Computed values

Si: silicon with 2 C and 1 H added, and 2 Si removed, in charge state +1, structure 27f17c by PBEsol => energy from the start 0.11 eV
MgO: MgO with 2 B, 1 C and 2 O added, and 2 Mg removed, structure d3b9c0 by PBEsol => energy from the start -12.02 eV
GaN: GaN with 2 C and 1 Si added, and 1 Ga and 1 N removed, in charge state +2, structure ade66b by PBEsol => energy from the start -0.51 eV
HfO2: polar orthorhombic HfO2 with 1 Sr and 2 H added, and 1 Hf and 1 O removed, in charge state +1, structure fc1ed7 by PBEsol => energy from the start 0.52 eV
MoS2: monolayer MoS2 with 1 C added and 2 S removed, structure 16dea4 by PBEsol => energy from the start 1.36 eV
SiO2: α-quartz with 1 Al, 1 C and 3 H added, and 2 Si removed, in charge state −1, structure 3cdeae by PBEsol => energy from the start -0.25 eV
SiC: 4H-SiC with 1 C, 2 N and 1 P added, and 3 Si removed, structure dfdfcf by PBEsol => energy from the start -1.49 eV
ZrO2: monoclinic ZrO2 with 1 C and 2 Y added, and 2 Zr removed, structure 95ed57 by r2SCAN meta-GGA => energy from the start -0.70 eV
Cu: the Cu(111) surface with 3 O added, structure f97b16 by PBEsol => energy from the start -0.38 eV
Al2O3: α-Al2O3 with 1 Cl and 1 N added, and 3 O removed, structure 756355 by PBEsol => energy from the start -0.09 eV